compound, space group, method, result
Au2SnTb2, "P4/mbm, #127", r2SCAN meta-GGA, principal EFG component V_zz at the Sn site 3.11 ×10²¹ V/m²; Sn-site field-gradient asymmetry parameter 0.00
RbCuF3, I4/mcm, r2SCAN+U, principal EFG component V_zz at the Rb site 0.023 ×10²¹ V/m²; Rb-site field-gradient asymmetry parameter 0.00; magnitude of C_Q(Rb) 0.075 MHz; highest Rb NQR frequency 0.037 MHz; principal EFG component V_zz at the Cu site -20.2 ×10²¹ V/m²; Cu-site field-gradient asymmetry parameter 0.43
As2SSiY4, "P2/m, #10", r2SCAN meta-GGA, principal EFG component V_zz at the Si site 0.76 ×10²¹ V/m²; Si-site field-gradient asymmetry parameter 0.85; principal EFG component V_zz at the S site -1.14 ×10²¹ V/m²; S-site field-gradient asymmetry parameter 0.69; magnitude of C_Q(S) 1.91 MHz; highest S NQR frequency 1.03 MHz
AuLaMgSi2, "I-4m2, #119", r2SCAN meta-GGA, principal EFG component V_zz at the La site 4.27 ×10²¹ V/m²; La-site field-gradient asymmetry parameter 0.00; magnitude of C_Q(La) 21.2 MHz; highest La NQR frequency 4.55 MHz; principal EFG component V_zz at the Mg site -0.93 ×10²¹ V/m²; Mg-site field-gradient asymmetry parameter 0.00
RuGa6, Cmcm, r2SCAN meta-GGA, principal EFG component V_zz at the Ru site -2.09 ×10²¹ V/m²; Ru-site field-gradient asymmetry parameter 0.39; magnitude of C_Q(Ru) 23.2 MHz; highest Ru NQR frequency 6.77 MHz
BCsFeHO9P2, "P21/c, #14", r2SCAN+U, principal EFG component V_zz at the Cs site 5.46 ×10²¹ V/m²; Cs-site field-gradient asymmetry parameter 0.84; magnitude of C_Q(Cs) 0.453 MHz; highest Cs NQR frequency 0.090 MHz; principal EFG component V_zz at the Fe site 2.10 ×10²¹ V/m²; Fe-site field-gradient asymmetry parameter 0.86
AgAlZr, "Cmcm, #63", r2SCAN meta-GGA, principal EFG component V_zz at the Al site 1.76 ×10²¹ V/m²; Al-site field-gradient asymmetry parameter 0.12; magnitude of C_Q(Al) 6.24 MHz; highest Al NQR frequency 1.87 MHz
Br3FIn4, "Pmn21, #31", r2SCAN+rVV10, principal EFG component V_zz at the F site 3.39 ×10²¹ V/m²; F-site field-gradient asymmetry parameter 0.44
CoY6Zn5, "Immm, #71", r2SCAN meta-GGA, principal EFG component V_zz at the Co site 0.40 ×10²¹ V/m²; Co-site field-gradient asymmetry parameter 0.97; magnitude of C_Q(Co) 4.05 MHz; highest Co NQR frequency 0.781 MHz
CaCeS4Tl2, "P2/m, #10", r2SCAN+rVV10, principal EFG component V_zz at the Ca site 1.05 ×10²¹ V/m²; Ca-site field-gradient asymmetry parameter 0.15; magnitude of C_Q(Ca) 1.04 MHz; highest Ca NQR frequency 0.222 MHz
Cr2O5Ti, "C2/c, #15", r2SCAN+U, principal EFG component V_zz at the Cr site 1.23 ×10²¹ V/m²; Cr-site field-gradient asymmetry parameter 0.87; magnitude of C_Q(Cr) 4.45 MHz; highest Cr NQR frequency 2.49 MHz; principal EFG component V_zz at the Ti site -6.44 ×10²¹ V/m²; Ti-site field-gradient asymmetry parameter 0.42
Ag2PRbS2Se2, "C2, #5", r2SCAN+rVV10, principal EFG component V_zz at the P site -0.58 ×10²¹ V/m²; P-site field-gradient asymmetry parameter 0.97; principal EFG component V_zz at the Se site 43.5 ×10²¹ V/m²; Se-site field-gradient asymmetry parameter 0.55; principal EFG component V_zz at the S site 18.5 ×10²¹ V/m²; S-site field-gradient asymmetry parameter 0.56
As2BaO8Zn2, "R-3, #148", r2SCAN meta-GGA, principal EFG component V_zz at the Ba site 9.79 ×10²¹ V/m²; Ba-site field-gradient asymmetry parameter 0.00; magnitude of C_Q(Ba) 55.9 MHz; highest Ba NQR frequency 27.9 MHz; principal EFG component V_zz at the Zn site -0.90 ×10²¹ V/m²; Zn-site field-gradient asymmetry parameter 0.00
Ti6IrGe2, P-62m, r2SCAN meta-GGA, principal EFG component V_zz at the Ge site 9.90 ×10²¹ V/m²; Ge-site field-gradient asymmetry parameter 0.03; magnitude of C_Q(Ge) 46.9 MHz; highest Ge NQR frequency 7.82 MHz
F8Fr2U, "I4/mmm, #139", r2SCAN+U, principal EFG component V_zz at the Fr site 8.65 ×10²¹ V/m²; Fr-site field-gradient asymmetry parameter 0.00; principal EFG component V_zz at the U site -0.72 ×10²¹ V/m²; U-site field-gradient asymmetry parameter 0.00; principal EFG component V_zz at the F site 8.37 ×10²¹ V/m²; F-site field-gradient asymmetry parameter 0.08
Ca2Ag2Ge, C2/m, r2SCAN meta-GGA, principal EFG component V_zz at the Ge site 4.07 ×10²¹ V/m²; Ge-site field-gradient asymmetry parameter 1; magnitude of C_Q(Ge) 19.3 MHz; highest Ge NQR frequency 2.94 MHz